formula & symmetry & case & functional & remark & result & observed \\
\hline
Ca3Al3Si2NbO14 & P321 & Hg substituting for Al, 1 in 6 & HSE06 & - & calculated widest gap near the Fermi level 3.295 eV; calculated gap between filled and empty levels 1.448 eV; net spin moment of the cell 1 μB; largest spin moment on one atom 0.262 μB & - \\
ordered CdS$_{0.5}$Se$_{0.5}$ & I2$_1$2$_1$2$_1$, No. 24 & neutral Se vacancy defect (site 1 of 2), 32-atom cell & HSE06 & - & calculated widest gap near the Fermi level 1.573 eV; calculated gap between filled and empty levels 1.573 eV & - \\
BaC$_2$F$_2$O$_6$Pb$_2$ & R-3m, No. 166 & - & DD-r²SCANH & - & calculated widest gap near the Fermi level 6.710 eV; calculated gap between filled and empty levels 6.710 eV & - \\
FLuO$_3$Se & P2$_1$/m, No. 11 & Br replacing O (3-fold site), 1 in 12 & HISS & - & calculated widest gap near the Fermi level 3.080 eV; calculated gap between filled and empty levels 3.080 eV; net spin moment of the cell 1 μB & - \\
wurtzite GaAs & P63mc & Rh substituting for Ga, 1 in 24 & r²SCAN50 & - & calculated widest gap near the Fermi level 2.705 eV; calculated gap between filled and empty levels 2.705 eV & undoped GaAs (phase not stated): band gap = 1.4 eV (n+ layer, rounded value) \\
Br$_6$Cu$_2$Te & R-3, No. 148 & neutral Br vacancy defect, 36-atom cell & LDA & doubtful & calculated widest gap near the Fermi level 0.315 eV & - \\
In5Ga3Te2Se6 & P1 & - & optB88-vdW & - & calculated widest gap near the Fermi level 0.382 eV; calculated gap between filled and empty levels 0.382 eV & - \\
Ga$_2$N$_8$Si$_3$Zn$_3$ & Cmm2, No. 35 & neutral Zn antisite on the Ga site (next to 2 N), 32-atom cell & TASK & doubtful & calculated widest gap near the Fermi level 1.401 eV & - \\